At the r2SCAN+rVV10 level, a surface O atom (bonded to H and 2 Al; donating an H bond to O; 3.3 Å below the adsorbate-free surface's top heavy atom) beside reacted XeF2 (split into Xe (with no bond to the surface) and 2 × F (on Al)) on a-Al$_2$O$_3$ functionalized with OH at 7.2 groups/nm² (coverage 0.90 × 10¹⁴ cm⁻²) (remark: one small patch, and a learned potential made the glass; the surface is metastable, as it has a lower form; other products may be lower) shows an internuclear distance of the oxygen-hydrogen bond of 1.00 angstrom, a d$_{min}$(O–Al) of 1.76 angstrom, an O-Al bond length (max) of 1.79 angstrom and a H-bond distance between its own H and the accepting O atom of 1.64 angstrom. According to HSE06-D3(BJ)//r2SCAN+rVV10, the etch step *Ga + *OH + HBr(g) → *Ga-Br + H2O(g) (HBr turning OH into H2O) on GaAs(110), with one OH on each top Ga and one H on each top As (surface area of 1.35 nm² per cell) (remark: not checked against measurements; a higher saddle may lie on the way; the saddle covers only a later part of the step; the surface is metastable, as it has a lower form) has a ΔE‡ relative to the initial state of 0.08 eV, an energy of the transition state relative to the isolated reactants of -1.04 eV and an overall activation barrier including product desorption (maximum energy increase from any state to a subsequent one) of 0.50 eV. According to ωB97M-V//ωB97X-D3(BJ), the gas-phase dissociation Ga(C5Me5)Me2⁺ (rearranged) → GaMe2 + C5Me5⁺ (remark: not checked against measurements) has an energy change on dissociation at 0 K of 2.75 eV. At the PBEsol ΔSCF on r2SCAN+rVV10 geometries level, a surface O atom (bonded to H and Si, and to Hf of the adsorbate; 0.6 Å below the adsorbate-free surface's top heavy atom) beside the adsorbed product of the step O-H* + (O)2Hf(NEtMe)2* → (O)3Hf(NEtMe)* + HNEtMe (earlier: Hf(NEtMe)4 binds at O-H and loses NEtMe as HNEtMe, then the grafted group loses NEtMe as HNEtMe to another O-H) on a-SiO$_2$ functionalized with OH at 4.1 groups/nm² (coverage 0.69 × 10¹⁴ cm⁻²) (remark: its lab check passed, but had no case like this; one small patch, and a learned potential made the glass; the surface is metastable, as it has a lower form; the product may have lower forms) shows a binding energy E$_b$ of the oxygen 1s level with respect to the vacuum level of the surface without adsorbates (calibrated to one measured line) of 539.22 eV and an O 1s binding energy shift relative to the substrate peak of 1.06 eV. At the PBE0-D3(BJ) level, the gas-phase reaction SeF2 + NH3 → SeF(NH2) + HF (remark: not checked against measurements) shows a ΔH$_{rxn}$ at 298 K of -57.2 kJ/mol and a reaction entropy at a temperature of 298 K and a pressure of 1 bar of -7 J/(mol K). According to scalar-relativistic r2SCAN, an isolated pair of neutral Ag and Sn atoms (lowest electronic state found, classical scattering by the repulsive part of the potential, Sn striking Ag at rest, by laboratory energy) (remark: not checked against measurements) has a nuclear stopping power per unit atomic number density at 210 eV of 562 eV Å², a nuclear stopping power per unit atomic number density at 630 eV of 1110 eV Å², a nuclear stopping power per unit atomic number density at 2101 eV of 2060 eV Å² and a nuclear stopping power per unit atomic number density at 6302 eV of 3380 eV Å². At the r2SCAN-D4//ωB97X-D3(BJ) level, the dissociative (e,2e) reaction of gas-phase TaBr$_5$ leading to neutral TaBr$_4$ and the Br⁺ ion (remark: not checked against measurements) shows a thermochemical threshold at 0 K of 14.81 eV. According to B2GP-PLYP-D3(BJ)//ωB97X-D3(BJ), the gas-phase dissociation GeMe3(NHtBu) → GeMe2(NHtBu) + CH3 (remark: not checked against measurements) has a bond dissociation energy at 0 K of 3.25 eV. According to HSE06, Mg substituting for Ga, with H added, near the a-HfO$_2$/a-InGa$_3$Zn$_2$O$_8$ interface (d$_{int}$ = 2.9 Å (in a-InGa$_3$Zn$_2$O$_8$, from interface #1)) (remark: one site in one model; shallow levels aren't counted) has a stable charge state q at E$_F$ = E$_V$ (amorphous InGa$_3$Zn$_2$O$_8$) of 2 e and an equilibrium charge state at E$_F$ = E$_C$ in a-InGa$_3$Zn$_2$O$_8$ of 0.00 e. According to r2SCAN+rVV10, the reaction HF(g) → HF(surface, split or whole) on rearranged OH-terminated amorphous Ta$_2$O$_5$ after adsorption of 1.6 HF/nm² (surface area of 1.27 nm² per cell) (remark: not checked against measurements; one patch of a glass that a learned potential made) has a mean reaction energy between zero coverage and this coverage of -1.44 eV and a mean energy of reaction for raising the coverage from 0.8 per nm² to this value of -1.51 eV. According to DD-PBE0 on HSE06 geometries, a vacancy of Ga in zinc-blende GaP [F-43m] (charge -1, spin 1, about C3v symmetry, nucleus: P with 4 Ga at 2.36 to 2.37 Å, 3.91 Å from the atom with the most spin, mean of 3 alike) (remark: the isotropic part lacks core polarization) has a ³¹P Fermi contact hyperfine constant of 9.36 MHz and an anisotropic part of the ³¹P hyperfine tensor, (A∥ − a$_{iso}$)/2 of 6.12 MHz. At the transition-state theory on rev-vdW-DF2//r2SCAN+rVV10 (no better than guessing on published processes) level, the initial uptake of SnCl4 with no inhibitor on bare Si(100), with buckled dimers (p(2×2)) versus amorphous HfO2 with 6.7 OH per nm² (precursor at 10 Pa) (remark: this method missed its lab check on sticking probabilities; first steps on ideal surfaces, not a film's selectivity; one patch of a glass that a learned potential made; this approach missed its lab check on selectivity; uptake on HfO2 may be too high; uptake on bare Si may be too high) shows a log10 of the uptake-rate selectivity for bare Si over HfO$_2$ at 250 °C of 0.9. At the B2GP-PLYP-D3(BJ)//ωB97X-D3(BJ) level, the gas-phase dissociative electron attachment e⁻ + InMe(OAc) → InMe⁻ + OAc (remark: not checked against measurements) shows a thermochemical threshold at 0 K of 2.74 eV. According to r2SCAN, a Zn atom (neighbours O at 1.93, 1.99, 2.02 and 2.14 Å; nearest metal Zn at 2.71 Å; 3.87 Å from the defect) at an O vacancy holding one H (charge 0; as H on metal; the missing O was bonded to 2 In and 1 Ga; nearest metals Ga at 1.7 Å, In at 2.6 Å, Ga at 2.9 Å, Zn at 3.2 Å and Ga at 3.5 Å) in underdense amorphous InGaZnO$_4$ of density 5.53 g/cm³ (remark: not checked against measurements; a learned potential made the glass; it may ionize in a larger cell; the isotropic part lacks core polarization; this form is never the stable one in HSE06) has an isotropic HFCC of ⁶⁷Zn of 24.2 MHz, a smallest-magnitude ⁶⁷Zn A-tensor principal component of 23.0 MHz, an intermediate-magnitude principal value of the ⁶⁷Zn hyperfine tensor of 24.0 MHz and a largest-magnitude principal value of the ⁶⁷Zn hyperfine tensor of 25.5 MHz. According to PBEsol, Ni [Fm-3m] (pure shear stress on the (110) plane in the [1-10] direction) has a Ni–Ni distance for the most elongated Ni–Ni neighbor pair under 17.5% shear strain of 2.593 angstrom, a Ni–Ni distance for the most elongated Ni–Ni neighbor pair under 19.2% shear strain of 2.610 angstrom and a Ni–Ni distance for the most elongated Ni–Ni neighbor pair under 21% shear strain of 2.628 angstrom. According to r2SCAN-D4//ωB97X-D3(BJ), the gas-phase dissociation SnCl4(NHMe2) → SnCl4 + HNMe2 (remark: not checked against measurements) has a bond dissociation energy at 0 K of 0.87 eV. At the LAK on r2SCAN geometries level, an In atom (bonded to 5 O; 3.25 Å from the defect) at interstitial H (charge -1; as a hydroxyl; nearest metals Ga at 2.4 Å, In at 2.6 Å, Zn at 2.7 Å, In at 2.7 Å and In at 2.9 Å) in amorphous mixed oxide of indium, gallium and zinc in the atomic proportions 3:1:2 (remark: such values missed their lab check, which had only other elements; a learned potential made the glass; metals trap two of the electrons, and in HSE06 such forms are almost never as stable as charge +1; includes a lasting rearrangement of the glass) shows a ¹¹⁵In C_Q of 209 MHz. According to r2SCAN with HSE06 band edges, a Zn-on-In substitution in w-InN (growth conditions Δμ_Zn = -0.03 eV and Δμ_In = 0 eV, measured from the elemental solids or gases) (remark: an unsure finite-size correction; not checked against measurements) has an E$_f$(q = 0, E$_F$ = E$_{VBM}$) of 2.17 eV, an E$_f$(q = -1, E$_F$ = E$_{VBM}$) of 2.27 eV and a formation energy (E$_F$ = E$_g$/2) of 1.93 eV. At the PBE0-D3(BJ) level, the gas-phase reaction SiCl2(NCMe) → SiCl2 + MeCN (NCMe: acetonitrile) shows a Si-N internuclear distance to the outgoing ligand in the undissociated reactant of 1.999 angstrom, a Σ(Wiberg-Mayer bond orders) to the leaving ligand of 0.52, a relaxed force constant of the breaking bond of 60 N/m, a q$_{Bader}$(leaving ligand) in the reactant of -0.02 e and an electronic dissociation energy to unrelaxed fragments of 60 kJ/mol. At the optB88-vdW//rev-vdW-DF2 level, CCH$_2$CH$_2$CCCH$_2$CHC* on O-precovered Ir(211), 3.7 O nm⁻² (in-plane cell area 1.09 nm²) (remark: the same calculation in rev-vdW-DF2 missed its lab check on clean surfaces; the layer rearranges into a higher form than its reference, and a lower one may exist) shows an E$_f$ (vs. CH$_4$(g), H$_2$(g)) of 7.80 eV and an adsorption energy difference from the bare surface (positive if weaker) of 1.53 eV. According to HSE06, nitrogen vacancy near the Al$_2$O$_3$/Al$_{0.25}$Ga$_{0.75}$N(0001) interface (4.0 Å from interface 1 toward the Al$_{0.25}$Ga$_{0.75}$N bulk, Ga-polar Al$_{0.25}$Ga$_{0.75}$N(0001) in contact with Al$_2$O$_3$, site with 2 Al, 2 Ga nearest neighbours) (remark: one site in one model; this method missed its lab check) has a mass-weighted atomic displacement on charge capture or emission, ΔQ (+3/+1) of 7.1 amu^½ Å. According to r2SCAN+rVV10, the short-circuited Mo(110)/Pca2_1-Hf$_{0.5}$Zr$_{0.5}$O$_2$(001)/Mo(110) heterostructure (8 cation planes thick, ordered alloy, bcc Mo strained to fit the film, abrupt single-domain model, polarization counted from cubic fluorite, with 1 O removed for each outermost cation at its top interface, polarized toward the top interface) (remark: not checked against measurements) has an out-of-plane polarization change ΔP$_z$ from cubic fluorite to the film-center structure at zero field of 43.4 μC cm⁻², an electric displacement at the centre of the film of 40.7 μC cm⁻², a relative change in out-of-plane lattice spacing from bulk to film center at the same in-plane lattice of 0.3 % and an average out-of-plane polar cation–anion displacement in the bulk of 0.29 angstrom. At the HSE06 level, a Ti interstitial in polar orthorhombic ZrO$_2$ (using elemental reference phases for the atomic chemical potentials) (remark: a lower state may be missing; a hybrid suits this metal reservoir poorly; not checked against measurements) shows a formation energy (E$_F$ = E$_g$/2) of -0.42 eV, a stable charge state q at midgap E$_F$ of 4 e, an E$_f$(q = +4, E$_F$ = E$_{VBM}$) of -11.48 eV, an E$_f$(q = +3, E$_F$ = E$_{VBM}$) of -8.71 eV, an E$_f$(q = +2, E$_F$ = E$_{VBM}$) of -5.23 eV and an E$_f$(q = +1, E$_F$ = E$_{VBM}$) of -1.05 eV. At the optB88-vdW//rev-vdW-DF2 level, Al(EtCp) adsorbed on Al-terminated RuAl(100) (remark: the same calculation in rev-vdW-DF2 missed its lab check on binding energies) shows a ΔG of adsorption at 200 °C and a pressure of 10 Pa, harmonic adsorbate model of 0.35 eV, a ΔG of adsorption at 300 °C and a pressure of 10 Pa, harmonic adsorbate model of 0.63 eV and a ΔG of adsorption at 400 °C and a pressure of 10 Pa, harmonic adsorbate model of 0.90 eV.